Computed values

gadolinia (Pbca) / HSE / formation enthalpy -3.4 eV/atom; vs measured: Gd2O3 (phase not stated): formation enthalpy = -1816 kJ/mol (from heat of combustion of Gd metal, per Gd atom)
Ga2NiSe4 (P-3m1) / r²SCAN+rVV10 / volume per atom 23 Å³ per atom
In5Zn2Rh5 (132) (Pmn2_1) / r²SCAN+rVV10 / surface energy per unit area 1.4 J/m^2
ordered Ta0.8Nb0.2C (I4/m), ion: H, by: interstitial, directions: 1 / r²SCAN (on a learned potential's structures, which DFT didn't relax again where its forces were small, with any size correction from that potential's own relaxations) / diffusion barrier of interstitial hydrogen along the most favourable path 0.48 eV
Na2HfB2O6 (0001) (R-3) / band alignment in G0W0 (on r²SCAN's bands) / ionisation energy of the most stable surface (G₀W₀) 6.62 eV / one-shot GW electron affinity at the most stable facet -1.39 eV
stannite copper cadmium tin selenide / r²SCAN+rVV10, with faces that a learned potential relaxed and DFT didn't / 5 nm particle formation energy from slabs optimized with a machine learning potential rather than DFT -0.328 eV/atom
SnCoMn2Ti4 (R-3m) / r²SCAN / volume per atom 15 Å³ per atom
Hf20KHTe8 (P1) / r²SCAN+rVV10 / mass density 10.48 g/cm^3 / decomposition energy (negative if stable) 28 meV/atom / cohesive energy (E_coh) 5.74 eV/atom / density of states at the Fermi level 0.46 per eV per atom
W2TiO6 (P2_1/c) / HSE / calculated direct gap Eg^dir 1.05 eV / calculated E_gap with SO coupling 0.85 eV
alpha-magnesium sulphate / r²SCAN0 / magnetic moment per atom 0.0 Bohr magnetons per atom
Mg4W3Mo2N10H2 (Cmcm) / r²SCAN+rVV10 / G 178 GPa / tensile modulus 430 GPa
TiSi11N16 (001) (Pm) / r²SCAN (remark: may be polar) / surface energy per unit area 2.4 J/m^2